Computed values

| formula | method | remark | static dielectric constant |
|---|---|---|---|
| amorphous GeSeS (atomic ratio Ge:Se:S = 30:22:48) | DFT-r2SCAN | a learned potential made the glass | 6.58 |
| amorphous Si–La–O–N (26.3 at.% Si, 15.4 at.% La, 23.3 at.% O and 35 at.% N) | DFT-r2SCAN | a learned potential made the glass | 15.5 |
| amorphous Ga–Zn–In–O (24.5 at.% Ga, 14.6 at.% Zn, 3.9 at.% In and 57.1 at.% O) | DFT-r2SCAN | a learned potential made the glass | 12.4 |
| amorphous Si–Ge–O (28.3 at.% Si, 5 at.% Ge and 66.7 at.% O) | DFT-r2SCAN | a learned potential made the glass | 4.16 |
| amorphous GeSbTeSe (atomic ratio Ge:Sb:Te:Se = 14:20:16:50) | DFT-r2SCAN | a learned potential made the glass | 16.1 |
| a-Si–Sb–Te (21 at.% Si, 15 at.% Sb and 64 at.% Te) | DFT-r2SCAN | a learned potential made the glass | 18.5 |
| amorphous B–Si–O–N (29.5 at.% B, 12.6 at.% Si, 34.7 at.% O and 23.2 at.% N) | DFT-r2SCAN | a learned potential made the glass | 4.50 |
| amorphous Si–Y–Al–O–N (24.4 at.% Si, 10.2 at.% Y, 3 at.% Al, 49.9 at.% O and 12.5 at.% N) | DFT-r2SCAN | a learned potential made the glass | 9.35 |
| amorphous SiC (density 2.539 g/cm³) | DFT-r2SCAN | a learned potential made the glass | 12.6 |
| amorphous BCN:H (48 at.% B, 8 at.% C, 39 at.% N and 5 at.% H, density 3.013 g/cm³) | DFT-r2SCAN | a learned potential made the glass | 9.25 |
| amorphous Si–K–Na–O (23.4 at.% Si, 13 at.% K, 6.9 at.% Na and 56.7 at.% O) | DFT-r2SCAN | a learned potential made the glass | 6.46 |
| amorphous GeTeSe (atomic ratio Ge:Te:Se = 21:50:29) | DFT-r2SCAN | a learned potential made the glass | 21.5 |
| amorphous Sb35Ge8Se57 | DFT-r2SCAN | a learned potential made the glass | 21.1 |
| amorphous SbSeS (atomic ratio Sb:Se:S = 38:12:50) | DFT-r2SCAN | a learned potential made the glass | 19.2 |
| amorphous Zr–Pb–Ti–O (18.5 at.% Zr, 11.1 at.% Pb, 7.4 at.% Ti and 63 at.% O) | DFT-r2SCAN | a learned potential made the glass | 22.7 |
| amorphous Zr64Ge36 oxide | DFT-r2SCAN | a learned potential made the glass | 16.4 |
| amorphous SbTeSe (atomic ratio Sb:Te:Se = 40:12:48) | DFT-r2SCAN | a learned potential made the glass | 36.0 |
| amorphous Si–B–Ti–O (18 at.% Si, 16.2 at.% B, 1.8 at.% Ti and 64 at.% O) | DFT-r2SCAN | a learned potential made the glass | 3.87 |
| amorphous SiN:H (40 at.% Si, 50 at.% N and 10 at.% H, density 2.957 g/cm³) | DFT-r2SCAN | a learned potential made the glass | 8.90 |
| amorphous SiC:H (25 at.% Si, 35 at.% C and 40 at.% H, density 2.067 g/cm³) | DFT-r2SCAN | a learned potential made the glass | 6.66 |
| amorphous Zn–W–Ge–Ga–O (19 at.% Zn, 7.6 at.% W, 6.1 at.% Ge, 5.3 at.% Ga and 62 at.% O) | DFT-r2SCAN | a learned potential made the glass | 12.2 |
| amorphous La–Hf–O (35.3 at.% La, 3.9 at.% Hf and 60.8 at.% O) | DFT-r2SCAN | a learned potential made the glass | 27.0 |
| amorphous Hf–Al–Ta–O (19.9 at.% Hf, 8.1 at.% Al, 5.7 at.% Ta and 66.3 at.% O) | DFT-r2SCAN | a learned potential made the glass | 17.8 |
| amorphous Zn59Ge21Hf14Sn6 oxide | DFT-r2SCAN | a learned potential made the glass | 13.2 |